Pb<sub>4</sub>Cd<sub>3</sub>Te<sub>2</sub>SSe<sub>4</sub> in Cm, no. 8 | HSE06 (remark: doubtful: it includes the strain energy of another functional's geometry) | excess enthalpy over a mechanical mixture of Cm Pb<sub>4</sub>Cd<sub>3</sub>S<sub>3</sub>Se<sub>4</sub> and Cm Pb<sub>4</sub>Cd<sub>3</sub>Te<sub>3</sub>Se<sub>4</sub> 5.803 meV atom⁻¹
Pb<sub>4</sub>Cd<sub>3</sub>TeS<sub>2</sub>Se<sub>4</sub> in Cm, no. 8 | MS-B86bl (remark: doubtful: it includes the strain energy of another functional's geometry) | excess enthalpy over a mechanical mixture of Cm Pb<sub>4</sub>Cd<sub>3</sub>S<sub>3</sub>Se<sub>4</sub> and Cm Pb<sub>4</sub>Cd<sub>3</sub>Te<sub>3</sub>Se<sub>4</sub> -3.559 meV atom⁻¹